Simulation summary

Calculations on Tl2SrPbBr6 (space group R3) with r2SCAN+rVV10 yield a mixing enthalpy with respect to R3c TlPbBr<sub>3</sub> and R3c TlSrBr<sub>3</sub> of 4.187 meV per atom.